Calculated properties

We ran LAK on a CaCoH6Li(110) slab (space group F-43m) (9.4 Å thick film) and found that its ionization energy is 5.25 eV.
We ran rVV10 on a sheet of TiSnPtS6 (space group Cm) (2 layers) (remark: doubtful) and found that its ionization energy is 6.28 eV.
Experimentally, CdTe (phase not stated) has an ionisation energy of 5.78 eV (photothreshold). When a (001)-oriented surface of cadmium telluride (CdTe) (space group Pnma) (15.3 Å thick film) is calculated with HSE06 hybrid DFT, the ionization energy is 5.74 eV.
When an ordered ZnS0.25Se0.75(010) slab (space group Cm) (7.9 Å thick film) is calculated with r2SCAN meta-GGA, the ionization energy is 6.06 eV.
We ran HSE06 hybrid DFT on a B8 magnesium telluride(11-20) slab (12.5 Å thick film) and found that its ionization energy is 6.21 eV.
When a Hf2MgO5(001) slab (space group Cmcm) (10.4 Å thick film) is calculated with DFT (PBEsol), the ionization energy is 5.43 eV.
When a Sb2Sr2Te(101) slab (space group I4/mmm) (8.3 Å thick film) is calculated with DFT (PBEsol), the ionization energy is 2.68 eV.
When the (010) surface of TlGaO2 (space group Ima2) (12.0 Å film) is calculated with HSE06 hybrid DFT, the ionization energy is 5.28 eV.
When a LaSeSn(100) slab (space group P4/nmm) (8.4 Å thick film) is calculated with HSE12, the ionization energy is 4.21 eV.
We ran HSE06 hybrid DFT on a (100)-oriented surface of paratellurite (tellurium dioxide) (7.3 Å thick film) and found that its ionization energy is 6.52 eV.
We ran r2SCAN+D4 on a nanosheet of AsCuF5 (space group C2/c) (1 ML) (remark: not the ground state) and found that its ionization energy is 8.36 eV.
We ran HSE06 hybrid DFT on a CdCrIO6(11-20) slab (space group P312) (10.2 Å thick film) (remark: not the ground state) and found that its ionization energy is 7.07 eV.
We ran r2SCAN meta-GGA on the (100) surface of Ga2AlSb3 (space group Cmc21) (19.4 Å film) and found that its ionization energy is 4.78 eV.
We ran rVV10 on a Ca2O4Zr(100) slab (space group Pbam) (14.2 Å thick film) and found that its ionization energy is 5.89 eV.
We ran DFT-LDA on an ordered HgSe0.2Te0.8(100) slab (space group I-4) (20.3 Å thick film) and found that its ionization energy is 5.17 eV.
When the (010) surface of HgZnTe2 (space group Pna21) (8.9 Å film) is calculated with r2SCAN+rVV10, the ionization energy is 5.44 eV.
We ran r2SCAN meta-GGA on the (100) surface of BaCa3Pd (space group I4mm) (5.7 Å film) and found that its ionization energy is 2.40 eV.
When an AlIn2NP2(100) slab (space group Imm2) (9.4 Å thick film) is calculated with DFT-LDA, the ionization energy is 5.25 eV.
When a BrCl5Cs2Os(100) slab (space group I4mm) (3.6 Å thick film) is calculated with HSE12s, the ionization energy is 6.33 eV.
When the (100) surface of In2Ga2AlAs5 (space group I-4m2) (6.2 Å film) is calculated with HSE12s+SOC, the ionization energy is 5.34 eV.
When an Ag2GeMgS4(100) slab (space group I-4) (5.6 Å thick film) is calculated with vdW-DF3-opt2, the ionization energy is 5.91 eV.
When a scheelite-type yttrium orthovanadate(101) slab (4.6 Å thick film) is calculated with r2SCAN meta-GGA, the ionization energy is 7.21 eV.
We ran SCAN+rVV10 on an ordered Mg0.5Hg0.5Te(100) slab (space group Pmn2_1) (9.2 Å thick film) and found that its ionization energy is 5.54 eV.
When a BiCsNa2(0001) slab (space group P-3m1) (11.4 Å thick film) is calculated with r2SCAN meta-GGA, the ionization energy is 1.42 eV.